Calculated properties

1. Sn₂MnHf₆ (space group P6̄2m, No. 189): r2SCAN meta-GGA a-axis lattice constant 7.955 Å, cell parameter along the c axis 3.400 Å
2. Sb2Se2Te (space group R-3m), Cd substituting for Sb, 1 in 14: r²SCAN+rVV10 a-axis lattice constant 4.100 Å, cell parameter along the c axis 29.43 Å, average of the 6 shortest interatomic distances from the doping site 2.983 Å, relative change in volume per atom -1.062 %
3. Cd₃MgSe₂Te₂ (space group Cmm2, No. 35), Sb(Cd) (site 1 of 2), substituted fraction x = 1/12: r2SCAN meta-GGA a-axis lattice constant 8.865 Å, unit-cell edge length b 9.086 Å, cell parameter along the c axis 6.291 Å, average of the 4 shortest interatomic distances from the doping site 2.972 Å, relative change in volume per atom 0.869 %
4. In₃Sc₂YSe₆ (space group C2/m, No. 12), Pb(In) (site 1 of 2), substituted fraction x = 1/9: r2SCAN meta-GGA a-axis lattice constant 6.892 Å, unit-cell edge length b 11.99 Å, cell parameter along the c axis 8.114 Å, average of the 6 shortest interatomic distances from the doping site 3.259 Å, relative change in volume per atom 0.295 %
5. chalcopyrite copper gallium diselenide (space group I4̄2d, No. 122), W(Cu), substituted fraction x = 1/10: r2SCAN meta-GGA a-axis lattice constant 5.632 Å, cell parameter along the c axis 11.22 Å, average of the 4 shortest interatomic distances from the doping site 2.421 Å, relative change in volume per atom 1.975 %
6. Pb₂AlHf₅ (space group I4/mcm, No. 140): r2SCAN meta-GGA a-axis lattice constant 11.13 Å, cell parameter along the c axis 5.556 Å, ρ_calc 12.87 g/cm³, mean nearest-neighbour (NN) spacing 2.867 Å, smallest interatomic separation 2.778 Å
7. Ga₄PSb₃ (space group R3m, No. 160), Si(Sb) (site 2 of 3), substituted fraction x = 1/12: r2SCAN meta-GGA a-axis lattice constant 4.184 Å, cell parameter along the c axis 41.31 Å, average of the 4 shortest interatomic distances from the doping site 2.401 Å, relative change in volume per atom -2.017 %
8. In₃Ti₂Hf₃ (space group P6₃/mcm, No. 193): r2SCAN meta-GGA a-axis lattice constant 8.268 Å, cell parameter along the c axis 5.589 Å
9. sodalite-type tetracalcium trialuminate, Y(Ca), substituted fraction x = 1/8: r2SCAN meta-GGA a-axis lattice constant 8.806 Å, average of the 4 shortest interatomic distances from the doping site 2.199 Å, relative change in volume per atom 0.388 %
10. W (space group Im-3m), Pd substituting for W, 1 in 32: r2SCAN meta-GGA a-axis lattice constant 3.167 Å, average of the 8 shortest interatomic distances from the doping site 2.772 Å, relative change in volume per atom -0.104 %
11. GaSc₂YN (space group P4/mmm, No. 123): r2SCAN meta-GGA a-axis lattice constant 4.410 Å, cell parameter along the c axis 4.691 Å
12. GaCo₂Y₂ (space group Cmmm, No. 65): DFT (PBEsol) a-axis lattice constant 3.704 Å, unit-cell edge length b 12.83 Å, cell parameter along the c axis 3.850 Å, ρ_calc 6.631 g/cm³, mean nearest-neighbour (NN) spacing 2.537 Å, smallest interatomic separation 2.249 Å
13. GaPtBa (space group P2₁3, No. 198): DFT (PBEsol) a-axis lattice constant 6.811 Å
14. Ag2SiTe3 (space group Cm), Hg substituting for Ag, 1 in 12: r2SCAN meta-GGA a-axis lattice constant 7.689 Å, unit-cell edge length b 13.14 Å, cell parameter along the c axis 7.328 Å, average of the 4 shortest interatomic distances from the doping site 2.874 Å, relative change in volume per atom 1.129 %
15. KHO (space group P21/c), Rb substituting for K, 1 in 24: HSE06 hybrid DFT (remark: doubtful: the cells may differ in a second way, such as a distortion that only some of them made, so their differences needn't come from the stated change) a-axis lattice constant 5.754 Å, cell parameter along the c axis 7.945 Å, relative change in volume per atom 0.317 %
16. LaNbO₄ (lanthanum niobate) (space group I4₁/a, No. 88), Ce(La), 25% Ce substitution: DFT (PBEsol) a-axis lattice constant 5.359 Å, cell parameter along the c axis 11.45 Å, average of the 8 shortest interatomic distances from the doping site 2.458 Å, relative change in volume per atom -0.779 %
17. NaCl-type plutonium monophosphide: DFT (PBEsol) a-axis lattice constant 5.573 Å, ρ_calc 10.56 g/cm³, mean nearest-neighbour (NN) spacing 2.786 Å, mean bond length at the P site for 6-fold coordination 2.786 Å [experiment: a = 5.644 Å (rocksalt, in equilibrium with phosphorus), density = 9.85 g/cm³ (fcc)]
18. Nb₂Ta₃Hf₂C₇ (space group R3̄m, No. 166), Si(C) (next to 3 Nb and 3 Ta), 14.3% Si substitution: r2SCAN meta-GGA a-axis lattice constant 3.179 Å, cell parameter along the c axis 59.34 Å, average of the 6 shortest interatomic distances from the doping site 2.801 Å, relative change in volume per atom 7.511 %
19. Ag₃O (space group P3̄1m, No. 162): r2SCAN meta-GGA a-axis lattice constant 5.324 Å, cell parameter along the c axis 4.968 Å, ρ_calc 9.247 g/cm³, mean nearest-neighbour (NN) spacing 2.302 Å, mean bond length at the Ag site for 2-fold coordination 2.302 Å [experiment: a = 5.32, c = 4.95 Å]
20. ZnCu₂Au (space group I4/mmm, No. 139), In(Au), substituted fraction x = 1/8: r2SCAN meta-GGA a-axis lattice constant 3.817 Å, cell parameter along the c axis 7.511 Å, average of the 12 shortest interatomic distances from the doping site 2.712 Å, relative change in volume per atom 0.915 %
21. Ta2Sn2S7Se (space group P3m1), Sb substituting for S (site 1 of 7), 1 in 28: r²SCAN+D3(BJ) a-axis lattice constant 3.535 Å, cell parameter along the c axis 24.16 Å, average of the 3 shortest interatomic distances from the doping site 2.850 Å, relative change in volume per atom 1.309 %
22. O1-nickel dioxide (space group P3̄m1, No. 164): r²SCAN+rVV10 a-axis lattice constant 2.779 Å, cell parameter along the c axis 4.300 Å, ρ_calc 5.236 g/cm³, mean nearest-neighbour (NN) spacing 1.861 Å, mean bond length at the Ni site for 6-fold coordination 1.861 Å
23. Mn₂Ti₃ (space group P4/mmm, No. 123), Cd(Mn) (site 1 of 2), substituted fraction x = 1/16: DFT (PBEsol) a-axis lattice constant 2.980 Å, cell parameter along the c axis 15.47 Å, average of the 8 shortest interatomic distances from the doping site 2.690 Å, relative change in volume per atom 1.695 %
24. Cd2Sn2PAs3 (space group C2): r2SCAN meta-GGA a-axis lattice constant 13.35 Å, unit-cell edge length b 6.104 Å, cell parameter along the c axis 6.074 Å, ρ_calc 5.395 g/cm³, mean nearest-neighbour (NN) spacing 2.578 Å, lattice parameter β (conventional cell) 116.8 °
25. MoHf₄C₅ (space group R3̄m, No. 166): r2SCAN meta-GGA (remark: doubtful: the cell's symmetry or starting geometry may have kept it from a lower structure) a-axis lattice constant 3.237 Å, cell parameter along the c axis 39.64 Å
26. RbLiWO4 (space group I-4): r2SCAN meta-GGA a-axis lattice constant 5.775 Å, cell parameter along the c axis 7.827 Å
27. A15 BiNb₃: r2SCAN meta-GGA a-axis lattice constant 5.351 Å, ρ_calc 10.57 g/cm³, mean nearest-neighbour (NN) spacing 2.755 Å, mean bond length at the Bi site for 12-fold coordination 2.991 Å [experiment: a = 5.32 Å (β-W type, high-pressure phase)]
28. Co2B2O5 (space group P-1), N substituting for O (site 5 of 5), 1 in 20: HSE06 hybrid DFT a-axis lattice constant 3.189 Å, unit-cell edge length b 6.152 Å, cell parameter along the c axis 9.206 Å, mean shortest interatomic distance from the doping site 1.420 Å, relative change in volume per atom -0.343 %
29. HfGeO4 (space group I41/a), Ru substituting for Hf, 1 in 4: r2SCAN meta-GGA a-axis lattice constant 4.840 Å, cell parameter along the c axis 10.54 Å, average of the 8 shortest interatomic distances from the doping site 2.210 Å, relative change in volume per atom -0.400 %
30. K3N (space group P63/mcm), P substituting for N, 25% P: r2SCAN meta-GGA a-axis lattice constant 7.709 Å, cell parameter along the c axis 7.685 Å, average of the 6 shortest interatomic distances from the doping site 3.127 Å, relative change in volume per atom 5.492 %
31. Pt₃HfSe₆Te₂ (space group P3m1, No. 156): r²SCAN+D3(BJ) a-axis lattice constant 3.807 Å, cell parameter along the c axis 22.32 Å
32. In₃NiPd (space group P3̄m1, No. 164): r2SCAN meta-GGA a-axis lattice constant 4.470 Å, cell parameter along the c axis 10.87 Å, ρ_calc 8.997 g/cm³, mean nearest-neighbour (NN) spacing 2.649 Å, smallest interatomic separation 2.584 Å